DFT results

We ran DFT (r2SCAN) on Sn-site Sb (Sb(Sn)) (8-fold site) in Sn3Sr5 in Fmmm, No. 69 (substitution level 1/12) and found that its substitution energy is -1.2 eV.
We ran hybrid DFT (HSE06) on S substituting for O (site 3 of 3) in Lu2Ge2O7 in C2/m (1 in 21) and found that its substitution energy is 3.1 eV.
We ran DFT-LDA on P substituting for Se (3-fold site) in V2Se3 in P21/m (1 in 18) (remark: doubtful: it includes the strain energy of another functional's geometry) and found that its substitution energy is 0.7 eV.
When Cd-site In (In(Cd)) (site 1 of 2) in Zn3Cd2MgO6 in Pm, No. 6 (substitution level 1/4) is calculated with hybrid DFT (HSE06) (remark: doubtful: it includes the strain energy of another functional's geometry), the substitution energy is -0.6 eV.
We ran PET-OMat-S (machine-learned potential) on Ca-site Ti (Ti(Ca)) in Pt3IrCa2Si4 in C222, No. 21 (substitution level 1/6) and found that its substitution energy is 1.4 eV.
We ran hybrid DFT (HSE06) on Pd-site Pt (Pt(Pd)) (next to 5 Al and 7 Pd) in Al3Pd5 in Pbam, No. 55 (substitution level 1/20) and found that its substitution energy is -0.1 eV.
We ran optB88-vdW on Sc-site Y (Y(Sc)) (site 1 of 3) in AlIn3Sc3N7 in R3m, No. 160 (substitution level 1/9) (remark: doubtful: it includes the strain energy of another functional's geometry) and found that its substitution energy is 0.7 eV.
We ran hybrid DFT (HSE06) on Al-site Zn (Zn(Al)) in AlIn3AsSb3 in Amm2, No. 38 (substitution level 1/4) and found that its substitution energy is 0.9 eV.
We ran DFT (r2SCAN) on Zn substituting for Al (next to 6 Al, 3 Hf and 3 Nb) in Hf3NbAl2C2 in P3m1 (1 in 8) and found that its substitution energy is 0.8 eV.
When Sb substituting for Se (site 1 of 2) in ScInSe2 in R3m (1 in 26) is calculated with r2SCAN+SOC (remark: doubtful: it includes the strain energy of another functional's geometry), the substitution energy is 2.1 eV.
When Ga-site Hg (Hg(Ga)) in SnGaMg5 in P4/mmm, No. 123 (substitution level 1/8) is calculated with optB88-vdW (remark: doubtful: it includes the strain energy of another functional's geometry), the substitution energy is -0.2 eV.
We ran DFT-LDA on vanadium-site Sc (Sc(V)) in wolframite-type indium orthovanadate (substitution level 1/4) (remark: doubtful: it includes the strain energy of another functional's geometry) and found that its substitution energy is 2.8 eV.
We ran PET-OMat-S+D3(BJ) (machine-learned potential) on Cu-site W (W(Cu)) (site 2 of 2) in kesterite-type ZnCu2GeTe4 (substitution level 1/8) and found that its substitution energy is 3.0 eV.
We ran DFT (r2SCAN) on Sr-site K (K(Sr)) (site 2 of 2) in alpha-strontium metasilicate in C2/c, No. 15 (substitution level 1/6) and found that its substitution energy is 5.7 eV.
When Ir-site Rh (Rh(Ir)) in InIrY4 in F-43m, No. 216 (substitution level 1/4) is calculated with hybrid DFT (HSE06), the substitution energy is 0.0 eV.
When Co-site Pd (Pd(Co)) (12-fold site) in Co9GdSi2 in I4_1/amd, No. 141 (substitution level 1/18) is calculated with PET-OMat-S (machine-learned potential), the substitution energy is -0.3 eV.